Simulation summary

Crystal & Space group & Case & Method & Maximum site-projected spin moment [μB] \\
\hline
MnBi2Te4 & R-3m, rhombohedral & two-dimensional crystal, N = 2 layers & DFT-LDA & 4.566 \\